Calculated properties

MnCo2 (P4/mmm, #123) / r2SCAN meta-GGA / magnetic moment: 2.29 μB per atom